First-principles data

Compound & Symmetry & Case & Functional & Remark & Result & lab value \\
\hline
Zn$_2$TeO$_5$ & Pna2$_1$ & - & DFT-r2SCAN & - & magnetization M 0.0 μ_B/atom & - \\
silver cadmium gallium selenide AgCd$_2$GaSe$_4$ & Cm & - & r2SCAN+rVV10 & - & calculated density 5.64 g/cm3; signed distance to the hull of all other phases (positive above) 50 meV per atom; cohesive energy E$_c$ 3.03 eV atom⁻¹ & AgCd2GaSe4 (orthorhombic wurtzite superstructure): density = 5.763 g/cm³ (calculated from lattice parameters) \\
scandium monotelluride & P6$_3$/mmc & - & DFT-r2SCAN & - & calculated density 5.63 g/cm3; signed distance to the hull of all other phases (positive above) 17 meV per atom; DOS at the Fermi level 0.59 per eV per atom & ScTe (hexagonal, P63/mmc): density = 5.65 g/cm³ (298 K) \\
Cd$_2$OS & Pna2$_1$ & - & DFT-HSE06 & - & calculated min. direct gap 1.63 eV; calculated density 5.58 g/cm3; signed distance to the hull of all other phases (positive above) 28 meV per atom & - \\
Fe8Ga & I4/mmm & - & DFT-r2SCAN & - & volume 12 Å^3/atom & - \\
intermetallic V$_3$Re & Fm$\bar{3}$m & - & DFT-r2SCAN & - & calculated density 10.42 g/cm3; signed distance to the hull of all other phases (positive above) 1 meV per atom; DOS at the Fermi level 0.95 per eV per atom & - \\
Hf2ZrO & Cmmm & - & DFT-r2SCAN & - & ρ(300 K) for 8 nm × 8 nm wire from r2SCAN 27.8 μΩ·cm & - \\
copper chromium telluride Cu$_3$Cr$_4$Te$_8$ & Imm2 & - & DFT-r2SCAN & - & calculated energy band gap 0.0 eV & - \\
YZr4N4 & C2/m & - & DFT-r2SCAN & - & bulk modulus B$_0$ 199 GPa & - \\
strontium iridium germanide Sr$_2$Ir$_2$Ge & Immm & - & DFT-r2SCAN & - & G 37 GPa; Young's modulus 98 GPa & - \\
Ba3Mo2O9 & R-3c & - & DD-r2SCANH with spin-orbit coupling & - & calculated energy band gap 5.2 eV & - \\
mercury beryllium selenide HgBeSe$_2$ & I$\bar{4}$2d & - & PBEsol, with the gap widened to HSE06's & - & ε$_∞$ (scissor-corrected to the HSE06 gap) 7.6; static dielectric constant ε$_0$ with a scissor correction to the HSE06 gap 14.5 & - \\
radium zirconium sulfide Ra$_2$ZrS$_4$ & I4/mmm & - & r2SCAN+rVV10 & - & κ$_{lat}$ along the a axis at 300 K from the phonon Boltzmann equation in r2SCAN 2.32 W/(m K); κ$_L$ along b at 300 K (r2SCAN, phonon BTE) 2.32 W/(m K); lattice thermal conductivity along [001] at 300 K obtained by solving the BTE with r2SCAN force constants 1.50 W/(m K); κ-weighted median phonon MFP (r2SCAN, BTE, 300 K) 7.0 nm; average lattice thermal conductivity κ$_L$ at 300 K without isotope scattering (Boltzmann transport equation, r2SCAN) 2.06 W/(m K); r2SCAN BTE 4ph share of heat-carrying phonon scattering at T = 300 K 12.0 % & - \\
Ge2AsTe6 & C2/c & (001) surface & r2SCAN+rVV10 & - & surface energy γ 0.3 J/m² & - \\
titanium niobium nitride Ti$_7$NbN$_8$ & Fm$\bar{3}$m & - & r2SCAN+rVV10 & - & volume 10 Å^3/atom & - \\
cadmium aluminum telluride Cd$_5$Al$_2$Te$_8$ & I$\bar{4}$m2 & - & r2SCAN+rVV10 & - & calculated energy band gap 1.6 eV & - \\
magnesium zinc tin oxide MgZnSnO$_4$ & Imma & - & r2SCANh & - & volume 11 Å^3/atom & - \\
MgB$_2$C$_2$ & Pnnm & - & Boltzmann equation in r2SCAN & - & off-diagonal share of the lattice thermal conductivity at 300 K from r2SCAN Boltzmann transport 0.59 %; κ$_{ph}$ anisotropy ratio (max/min, 300 K, r2SCAN-BTE) 6.64; lowest directional κ$_L$ at 300 K (r2SCAN, phonon BTE) 12.38 W/(m K); average frequency-normalised phonon linewidth at 300 K (Boltzmann transport, r2SCAN) 0.85 %; isotropic average of the lattice thermal conductivity tensor at 300 K (Boltzmann transport, r2SCAN meta-GGA) 48.92 W/(m K); direction-averaged κ$_L$ (r2SCAN, 300 K, 20 nm grains) 19.87 W/(m K) & - \\
BaTe$_2$O$_6$ & Cmcm & - & r2SCANh & - & calculated energy band gap 3.3 eV & - \\
Sr4SeS3 & C2/m & - & DFT-HSE06 & - & calculated energy band gap 3.3 eV & - \\
lithium tantalum oxide Li$_2$Ta$_4$O$_{11}$ & R$\bar{3}$c & - & the Bethe-Salpeter equation for an X-ray absorption spectrum (on r2SCAN's bands) & at one of O's 3 sites & σ$_{abs}$ at the first O K-edge XAS peak (BSE) 2.20 Mb & - \\
CuAu-I Ga$_{0.5}$Al$_{0.5}$As & - & - & r2SCAN with independent particles and HSE06's gap & - & variation of the optical absorption onset with polarisation 0.04 eV; ion-clamped dielectric constant within the independent-particle approximation (IPA) 9.20; photovoltaic efficiency limit for an absorber thickness of 500 nm 21.5 %; α at λ = 589 nm 2.42 per μm & - \\
Zr2Pd3Cd & P4mm & - & DFT-r2SCAN & - & magnetization M 0.0 μ_B/atom & - \\
intermetallic ScReAl & Imma & - & DFT-r2SCAN & - & calculated density 8.35 g/cm3; signed distance to the hull of all other phases (positive above) 18 meV per atom; cohesive energy E$_c$ 5.52 eV atom⁻¹; DOS at the Fermi level 0.68 per eV per atom & - \\